{"compound": "BaTaO3", "space_group": "Pm-3m", "method": "AM05", "V/N [Å³/atom]": 13.5}